monoclinic La₂YIn₃S₆ in C2/m, monoclinic
functional: DFT-PBEsol
electron effective mass: 0.74 m0

Mg3HgSe4 in Pmm2, on the lattice of Cd3HgSe4
functional: DFT-PBEsol
electron effective mass: 0.14 m0

monoclinic Zn₂HfZrN₄ in P2/m, monoclinic
functional: DFT (r2SCAN)
remark: doubtful
electron effective mass: 0.58 m0

orthorhombic C₅H₁₂Cl₂N₂Pd in P2₁2₁2₁, orthorhombic, at p = 4.5 GPa
functional: r2SCAN+rVV10
remark: doubtful
electron effective mass: 4.98 m0